Computed values

At the scalar-relativistic r2SCAN level, an isolated S⁰–Ba⁰ atom pair (lowest electronic state found, the interaction energy over the bare nuclei's repulsion) (remark: not checked against measurements) shows a screening function at an interatomic distance of 0.25 Å of 0.179, a screening function at an interatomic distance of 0.3 Å of 0.142, a screening function at an interatomic distance of 0.35 Å of 0.112, a screening function at an interatomic distance of 0.4 Å of 0.0894, a screening function at an interatomic distance of 0.45 Å of 0.0731 and a screening function at an interatomic distance of 0.5 Å of 0.0609. At the scalar-relativistic r2SCAN level, an isolated Li⁰–Ar⁰ atom pair (lowest electronic state found, the interaction energy over the bare nuclei's repulsion) (remark: not checked against measurements) shows a screening function at an interatomic distance of 3.25 Å of 0.000177. According to scalar-relativistic r2SCAN, an isolated Na⁰–Rh⁰ atom pair (lowest electronic state found, the interaction energy over the bare nuclei's repulsion) (remark: not checked against measurements) has a screening function at an interatomic distance of 1.8 Å of 0.000469, a screening function at an interatomic distance of 2 Å of 7.66e-05, a screening function at an interatomic distance of 2.2 Å of -0.000215 and a screening function at an interatomic distance of 2.4 Å of -0.000396. According to scalar-relativistic r2SCAN, an isolated Cu⁰–La⁰ atom pair (lowest electronic state found, the interaction energy over the bare nuclei's repulsion) (remark: not checked against measurements) has a screening function at an interatomic distance of 0.3 Å of 0.122, a screening function at an interatomic distance of 0.35 Å of 0.0961, a screening function at an interatomic distance of 0.4 Å of 0.0766, a screening function at an interatomic distance of 0.45 Å of 0.0603, a screening function at an interatomic distance of 0.5 Å of 0.0479 and a screening function at an interatomic distance of 0.6 Å of 0.0317. According to scalar-relativistic r2SCAN, an isolated pair of neutral I and Cs atoms (lowest electronic state found, the interaction energy over the bare nuclei's repulsion) (remark: not checked against measurements) has a screening function at an interatomic distance of 2.4 Å of 2.71e-05, a screening function at an interatomic distance of 2.6 Å of -0.000108 and a screening function at an interatomic distance of 2.8 Å of -0.000195. At the scalar-relativistic r2SCAN level, an isolated F⁰–I⁰ atom pair (lowest electronic state found, the interaction energy over the bare nuclei's repulsion) (remark: not checked against measurements) shows a screening function at an interatomic distance of 0.5 Å of 0.0681, a screening function at an interatomic distance of 0.6 Å of 0.0465, a screening function at an interatomic distance of 0.7 Å of 0.0330, a screening function at an interatomic distance of 0.8 Å of 0.0237, a screening function at an interatomic distance of 0.9 Å of 0.0164 and a screening function at an interatomic distance of 1 Å of 0.0109. At the scalar-relativistic r2SCAN level, an isolated Ne⁰–Zr⁰ atom pair (lowest electronic state found, the interaction energy over the bare nuclei's repulsion) (remark: not checked against measurements; r2SCAN's free Zr atom has a configuration that isn't the lowest in CCSD(T)) shows a screening function at an interatomic distance of 2.4 Å of 8.12e-05, a screening function at an interatomic distance of 2.6 Å of 3.87e-05 and a screening function at an interatomic distance of 2.8 Å of 1.74e-05. At the scalar-relativistic r2SCAN level, an isolated pair of neutral Ge and Kr atoms (lowest electronic state found, the interaction energy over the bare nuclei's repulsion) (remark: not checked against measurements) shows a screening function at an interatomic distance of 0.6 Å of 0.0380, a screening function at an interatomic distance of 0.7 Å of 0.0247, a screening function at an interatomic distance of 0.8 Å of 0.0165, a screening function at an interatomic distance of 0.9 Å of 0.0115, a screening function at an interatomic distance of 1 Å of 0.00834 and a screening function at an interatomic distance of 1.1 Å of 0.00613. At the scalar-relativistic r2SCAN level, an isolated Ne⁰–S⁰ atom pair (lowest electronic state found, the interaction energy over the bare nuclei's repulsion) (remark: not checked against measurements) shows a screening function at an interatomic distance of 0.35 Å of 0.160, a screening function at an interatomic distance of 0.4 Å of 0.133, a screening function at an interatomic distance of 0.45 Å of 0.114, a screening function at an interatomic distance of 0.5 Å of 0.0983, a screening function at an interatomic distance of 0.6 Å of 0.0688 and a screening function at an interatomic distance of 0.7 Å of 0.0456. At the scalar-relativistic r2SCAN level, an isolated S⁰–Cd⁰ atom pair (lowest electronic state found, the interaction energy over the bare nuclei's repulsion) (remark: not checked against measurements) shows a screening function at an interatomic distance of 0.25 Å of 0.185, a screening function at an interatomic distance of 0.3 Å of 0.148, a screening function at an interatomic distance of 0.35 Å of 0.120, a screening function at an interatomic distance of 0.4 Å of 0.0957, a screening function at an interatomic distance of 0.45 Å of 0.0774 and a screening function at an interatomic distance of 0.5 Å of 0.0635. At the scalar-relativistic r2SCAN level, an isolated Rb⁰–Y⁰ atom pair (lowest electronic state found, the interaction energy over the bare nuclei's repulsion) (remark: not checked against measurements) shows a screening function at an interatomic distance of 0.3 Å of 0.132, a screening function at an interatomic distance of 0.35 Å of 0.103, a screening function at an interatomic distance of 0.4 Å of 0.0817, a screening function at an interatomic distance of 0.45 Å of 0.0671, a screening function at an interatomic distance of 0.5 Å of 0.0544 and a screening function at an interatomic distance of 0.6 Å of 0.0352. According to scalar-relativistic r2SCAN, an isolated Li⁰–Mo⁰ atom pair (lowest electronic state found, the interaction energy over the bare nuclei's repulsion) (remark: not checked against measurements) has a screening function at an interatomic distance of 0.8 Å of 0.0296, a screening function at an interatomic distance of 0.9 Å of 0.0214, a screening function at an interatomic distance of 1 Å of 0.0153, a screening function at an interatomic distance of 1.1 Å of 0.0111, a screening function at an interatomic distance of 1.2 Å of 0.00809 and a screening function at an interatomic distance of 1.3 Å of 0.00612.